Computed values

GeSSe in Cc was studied in LDA (remark: doubtful: it includes the strain energy of another functional's geometry), where its energy relative to the I212121 order equals 1.358 meV/atom.

CuGaSSe in Ama2, #40 was studied in PBE+D3(BJ) (remark: doubtful: it includes the strain energy of another functional's geometry), where its energy relative to the I212121 order equals 40.04 meV/atom.

Cd2SSe in P-4m2 (P-4m2 order with 33% unlike pairs) was studied in Stillinger-Weber (force field), where its energy relative to the I212121 order equals 1.189 meV/atom.

AgGaSSe in P1, #1 (P1 order with 67% unlike pairs) was studied in GGA-PBE, where its energy relative to the I212121 order equals -1.578 meV/atom.

SnSSe in Pc, #7 was studied in MS2 (remark: doubtful: it includes the strain energy of another functional's geometry), where its energy relative to the I212121 order equals 0.945 meV/atom.

CuGaSTe in Pmm2 was studied in optB86b-vdW (remark: doubtful: it includes the strain energy of another functional's geometry), where its energy relative to the I212121 order equals 10.25 meV/atom.

Within optB88-vdW, SiGe in Pmma, #51 (remark: doubtful: it includes the strain energy of another functional's geometry) is found to have an energy relative to the I212121 order of 1.462 meV/atom.

AgInSTe in C2, #5 (C2 order) was studied in GGA-PBE, where its energy relative to the I212121 order equals 2.925 meV/atom.